{"compound": "amorphous InGaZnO4 (a-InGaZnO4)", "system": "O atom (neighbours Ga at 1.85 Å (which has 5 O), Ga at 1.86 Å (4 O), Zn at 2.11 Å (5 O)), defect-free quenched configuration #3, spectral broadening 1 eV, measured ZnO peak used as the energy calibration standard", "method": "r2SCAN with a full core hole", "remark": "not checked against measurements; a learned potential made the glass", "peak cross-section of the O K-edge absorption (1st of 2 peaks) [Mb]": 1.09, "peak cross-section of the O K-edge absorption (2nd of 2 peaks) [Mb]": 1.13}